Computed values

## wurtzite ZnO with indium substituted on 4.17% of cation sites and a compensating cation-vacancy concentration of 2.08% of cation sites, stress-free, single Zn<sub>45</sub>In<sub>2</sub>O<sub>48</sub> special quasirandom structure, lowest-barrier path found without constraints for polarization reversal in 48 formula units
LDA results
remark: not checked against measurements
switching barrier: 53.6 meV per formula unit

## polar orthorhombic (Pca21) ZrO2 with Ce on 6.25% of the cation sites, (001) film at -3% biaxial strain, one quasi-random Zr30Ce2O64 cell, uniform polarization reversal with oxygen crossing the cation planes, through Pbcm
LDA results
remark: not checked against measurements
switching barrier: 97.1 meV per formula unit
energy of the reversed state relative to the start, with the dopants left in place: -0.2 meV per formula unit
spontaneous polarization (half the charge switched along c): 68.7 μC/cm²

## polar orthorhombic (Pca21) ZrO2 with Ti on 12.5% of the cation sites, stress-free, one quasi-random Zr28Ti4O64 cell, uniform polarization reversal with oxygen crossing the cation planes, through Pbcm
r2SCAN+rVV10 results
remark: not checked against measurements
switching barrier: 101.6 meV per formula unit
energy of the reversed state relative to the start, with the dopants left in place: 0.0 meV per formula unit
spontaneous polarization (half the charge switched along c): 70.5 μC/cm²

## wurtzite GaN with Ca on 25% of the cation sites and Si on 25% of the cation sites, stress-free, one quasi-random Ga24Ca12Si12N48 cell, lowest unconstrained path found for polarization reversal in 48 formula units
r2SCAN+rVV10 results
remark: not checked against measurements
switching barrier: 57.9 meV per formula unit

## wurtzite AlN, (0001) film at -3% biaxial strain, uniform polarization reversal through the layered hexagonal structure
r²SCAN results
remark: not checked against measurements
switching barrier: 707.1 meV per formula unit

## o-HfO<sub>2</sub> (Pca2₁, polar) with 3.12% of O sites vacant and uncompensated, (001) film at 0% biaxial strain, Hf32O62 cell, uniform polarization reversal with oxygen crossing the cation planes, through Pbcm
PBEsol results
remark: not checked against measurements
switching barrier: 148.5 meV per formula unit
energy of the reversed state relative to the start, with the dopants left in place: 0.0 meV per formula unit
spontaneous polarization (half the charge switched along c): 66.5 μC/cm²

## wurtzite AlN with 4.17% Er on the cation sublattice, stress-free, single Al<sub>46</sub>Er<sub>2</sub>N<sub>48</sub> special quasirandom structure, lowest-barrier path found without constraints for polarization reversal in 48 formula units
HSE06 on r2SCAN+rVV10 geometries results
remark: not checked against measurements
switching barrier: 81.3 meV per formula unit

## Si-alloyed polar Pca2₁ Hf<sub>0.5</sub>Zr<sub>0.5</sub>O<sub>2</sub> with Si on 6.25% of cation sites, fully relaxed, one Hf<sub>15</sub>Zr<sub>15</sub>Si<sub>2</sub>O<sub>64</sub> SQS, uniform shift-across (SA) switching path through Pbcm, O passing through the cation planes
HSE06 on r2SCAN+rVV10 geometries results
remark: not checked against measurements
switching barrier: 210.9 meV per formula unit

## polar o-HfO<sub>2</sub> with 3.12% of the cations replaced by Ca and 1.56% of the O sites left vacant as compensation, stress-free cell, one SQS of composition Hf<sub>31</sub>CaO<sub>63</sub>, uniform +P to -P reversal, polar ↔ spacer layers
PBEsol results
remark: not checked against measurements; another path to the same state is lower
switching barrier: 98.1 meV per formula unit

## wurtzite Al<sub>0.75</sub>Sc<sub>0.25</sub>N with 50% Ga on the cation sublattice, stress-free, single Ga<sub>24</sub>Sc<sub>12</sub>Al<sub>12</sub>N<sub>48</sub> special quasirandom structure, lowest-barrier path found without constraints for polarization reversal in 48 formula units
r²SCAN results
remark: not checked against measurements
switching barrier: 86.6 meV per formula unit

## polar orthorhombic (Pca21) HfO2 with La on 12.5% of the cation sites and F on 6.25% of the anion sites, stress-free, one quasi-random Hf28La4O60F4 cell, uniform polarization reversal with oxygen crossing the cation planes, through Pbcm
PBEsol results
remark: not checked against measurements
switching barrier: 149.5 meV per formula unit
energy of the reversed state relative to the start, with the dopants left in place: 19.3 meV per formula unit
spontaneous polarization (half the charge switched along c): 65.5 μC/cm²

## Si-alloyed polar Pca2₁ HfO<sub>2</sub> with Si on 6.25% of cation sites, biaxially strained (-2%) (001) film, single Hf<sub>30</sub>Si<sub>2</sub>O<sub>64</sub> SQS, coherent polarization reversal through the tetragonal structure
LDA results
remark: not checked against measurements; the tetragonal structure is distorted
switching barrier: 59.8 meV per formula unit
energy of the reversed state relative to the start, with the dopants left in place: 9.8 meV per formula unit
spontaneous polarization (half the charge switched along c): 55.1 μC/cm²

## In-doped wurtzite AlN with In on 25% of cation sites, filling adjacent (0001) planes one after another, lowest unconstrained ferroelectric switching pathway identified for 48 f.u., Al<sub>36</sub>In<sub>12</sub>N<sub>48</sub> supercell, zero external stress
r2SCAN+rVV10 results
remark: not checked against measurements
switching barrier: 96.7 meV per formula unit

## polar o-ZrO<sub>2</sub> with 3.12% of the cations replaced by Ba and 1.56% of the O sites left vacant as compensation, (111)-oriented film at +1% epitaxial strain, biaxial, one Zr<sub>31</sub>BaO<sub>63</sub> special quasirandom structure, uniform switching in which polar layers become spacers and vice versa
PBEsol results
remark: not checked against measurements
switching barrier: 47.0 meV per formula unit
energy of the reversed state relative to the start, with the dopants left in place: 22.2 meV per formula unit
spontaneous polarization (half the charge switched along c): 47.5 μC/cm²

## polar o-Hf<sub>0.5</sub>Zr<sub>0.5</sub>O<sub>2</sub> with 6.25% of the cations replaced by Al and 1.56% of the O sites left vacant as compensation, stress-free cell, one SQS of composition Hf<sub>15</sub>Zr<sub>15</sub>Al<sub>2</sub>O<sub>63</sub>, uniform +P to -P reversal, polar ↔ spacer layers
PBEsol results
remark: not checked against measurements
switching barrier: 42.8 meV per formula unit
energy of the reversed state relative to the start, with the dopants left in place: 23.5 meV per formula unit
spontaneous polarization (half the charge switched along c): 44.6 μC/cm²

## wurtzite Al<sub>0.83</sub>Sc<sub>0.17</sub>N with 8.33% In on the cation sublattice, stress-free, single Al<sub>36</sub>Sc<sub>8</sub>In<sub>4</sub>N<sub>48</sub> special quasirandom structure, collective polarization reversal through the hexagonal-BN-like intermediate
LDA results
remark: not checked against measurements
switching barrier: 146.4 meV per formula unit
energy of the reversed state relative to the start, with the dopants left in place: 2.3 meV per formula unit
spontaneous polarization (half the charge switched along c): 123.2 μC/cm²